DFT results

We ran r2SCAN ΔSCF on r2SCAN+rVV10 geometries on a surface Ga atom (bonded to 4 O, and to F of the adsorbate; 1.1 Å below the adsorbate-free surface's top heavy atom) beside the adsorbed product of the step O-H* + WF6 → O-WF5* + HF on amorphous InGaZnO4 with 6.9 OH per nm² (coverage 0.86 per nm²) (remark: its lab check passed, but had no case like this; one small patch, and a learned potential made the glass; the surface is metastable, as it has a lower form; the product may have lower forms) and found that its core-level Ga 2p3/2 binding-energy shift (relative to the substrate's own line) is 0.74 eV, its initial-state part of the Ga 2p3/2 shift (relative to the substrate's own line) is 0.20 eV and its final-state (screening) part of the Ga 2p3/2 shift (relative to the substrate's own line) is 0.54 eV.